DFT results

## Q³ α-cristobalite SiO2(101) surface (4.9 SiOH nm⁻²), band of the O-H stretch of hydrogen-bonded OH bonded to Si (one mode per cell) at the reacting site after the step O-HfBr3* + NH3 → O-HfBr2(NH2)* + HBr (earlier: HfBr4 binds at O-H and loses Br as HBr), 1.6 nm² surface cell
DFT-PBEsol results
remark: such values missed their lab check in r2SCAN+rVV10; another conformer than in r2SCAN+rVV10; the product may have lower forms
wave number (harmonic): 2748 cm-1